Crystal	Symmetry	System	Method	Remark	Result	observed
Cd$_{2}$SrK$_{2}$Te$_{4}$	No. 12	under biaxial strain of -0.8% in the (010) plane	mBJ	-	calculated lowest direct bandgap 2.284 eV	-
Ti4InN2S	P-6m2	-1.2% biaxial strain in the (11-20) plane	PET-OMat-S (machine-learned potential)	-	V/N 13.2 A^3/atom	-
Nb2VNi	Ama2	+1.6% uniaxial strain along [010]	HSEsol+SOC	-	D(E) averaged from about 0.2 eV below to about 0.2 eV above E$_{F}$ 0.702 states/eV per atom	-
Al$_{3}$GaAs$_{4}$	No. 160	under biaxial strain of -2% in the (0001) plane	DFT (PBEsol)	without LO-TO splitting	ω$_{max}$(Γ) 385 1/cm	-
NaRbCsAs	No. 186	at 4 gigapascals	r2SCAN+D3(BJ)-ATM	-	calculated band gap E$_{g}$ 1.01 eV	-
SnGeGa$_{4}$Se$_{8}$	No. 160	-	DFT (PBEsol)	-	D$_{calc}$ 5.479 g/cm^3; nearest-neighbor distance averaged over all atoms 2.555 Å; unit-cell parameter a 7.699 Å; cell parameter along the c axis 19.52 Å; average first-shell bond length around the Ga site 2.611 Å	-
Mg$_{3}$As$_{2}$	No. 12	-	SOGGA11	-	calculated band gap E$_{g}$ 1.22 eV	Mg3As2 (cubic, Ia-3): band gap 2.6 eV
InPd$_{6}$V	No. 123	-	r2SCAN+rVV10	-	formation energy from the elements -0.41 eV/atom	-
BiZr$_{5}$	No. 65	-	DFT (PBEsol)	-	formation energy from the elements -0.18 eV/atom	-
Ta3V2CN4	P3m1	-	PET-OMat-S (machine-learned potential)	-	formation energy from the elements -1.00 eV/atom	-
La$_{4}$SbTe$_{3}$	No. 65	-	r2SCAN+SOC	doubtful: it includes the strain energy of another functional's geometry	formation energy from the elements -1.79 eV/atom	-
AlCuAgCo	No. 47	in the PtAgCuAl lattice	DFT (r2SCAN)	-	D(E) averaged from about 0.2 eV below to about 0.2 eV above E$_{F}$ 0.317 states/eV per atom; ⟨v$_{F}$⟩ 6.512 10⁵ m/s; spin polarisation near the Fermi level -5.09 %; maximum site-projected spin moment 1.810 μB	-